{"compound": "CH₂CHCO + O → CHCHCO + OH reaction with all species adsorbed on Ru(0001)", "method": "rev-vdW-DF2", "remark": "not checked against measurements", "reaction energy (each species adsorbed separately) [eV]": 0.37}
{"compound": "amorphous Ga-Zn oxide (Ga:Zn = 1:2)", "system": "Zn atom (bonded to 4 O; 3.97 Å from the defect) (the higher in coupling of 2 such) at an O vacancy holding one H (charge -1; as H on metal; the missing O was bonded to 2 Ga and 1 Zn; nearest metals Ga at 1.6 Å, Ga at 1.7 Å, Zn at 2.1 Å, Zn at 2.6 Å and Zn at 3.5 Å)", "method": "HSE06 on r2SCAN geometries", "remark": "such values missed their lab check; a learned potential made the glass; metals trap two of the electrons, and in HSE06 such forms are almost never as stable as charge +1", "quadrupole coupling C_Q of ⁶⁷Zn [MHz]": 30.8}